With HSE06, we obtain for YTeCl [No. 59] a calculated Eg (direct) of 2.20 eV. Calculations on Co2CrCl6 [No. 12] with r2SCAN+U+rVV10 (remark: the magnetic order is undecided) yield a maximum local magnetic moment of 3.47 Bohr magnetons and an energetic preference for ferromagnetism over the lowest-lying alternative ordering of -2 meV per magnetic atom. Calculations on PbGeO3 [No. 148] with r2SCAN yield a calculated bandgap energy of 3.19 eV. In experiments on PbGeO3 (phase not stated), the optical gap is 3.94 eV (powder, nanostructure, flower-like microstructures of nanorods 100-300 nm wide, optical absorption edge). Calculations on Sr3Re2O7 [No. 139] with r2SCAN+rVV10 yield a mean atomic volume of 13.3 Å³/atom. With r2SCAN+rVV10, we obtain for RbBe2CN3 [No. 51] a magnetic moment per atom of 0.00 μ_B/atom. Calculations on K2NiVF6 [No. 225] with r2SCAN+U yield a magnetic moment per atom of 0.50 μ_B/atom. Calculations on LuTa2B6 [P6/mmm] with r2SCAN yield a theoretical density of 11.62 g/cm3, a cohesive energy Ec of 7.18 eV atom⁻¹ and a N(EF) of 0.20 per eV per atom. Calculations on ZnGeP2 [No. 115] with r2SCAN+rVV10 yield a magnetic moment per atom of 0.00 μ_B/atom. With PBE, we obtain for Ti3B4C [R-3m] a mean atomic volume of 9.0 Å³/atom. With rev-vdW-DF2, we obtain for LiSnN [No. 186] a mean atomic volume of 15.2 Å³/atom. With HSE06, we obtain for Cs3LiAg2Bi2 [C2/m] a calculated Eg (direct) of 1.78 eV. Calculations on SrMnO4 [No. 141] with r2SCAN yield a N(EF) of 0.571 per eV per atom. With r2SCAN+rVV10, we obtain for Cs2MgSiTe4 [I-42m] a magnetic moment per atom of 0.00 μ_B/atom. With r2SCAN, we obtain for Li8Zn5Pb3 [No. 215] a formation enthalpy of -0.28 eV atom⁻¹. With r2SCAN+rVV10, we obtain for FeOCl [No. 59] an average discharge voltage to a 0.05 V cutoff vs. Li metal of 1.95 V, a specific capacity for lithium down to 0.05 V of 749 mAh/g and a volume change on Li uptake down to 0.05 V of 41 %. Calculations on LiMnFe2O4 [No. 1] (start: HSE06) with G0W0@HSE06 yield a HSE06+G0W0 band gap of 1.09 eV, a G0W0/HSE06 lowest spin-allowed direct bandgap of 1.11 eV, an exchange splitting of the conduction band minimum from G0W0 on top of HSE06 of 1.84 eV and an energy separation between spin-up and spin-down valence band maxima from one-shot GW on HSE06 of 1.98 eV.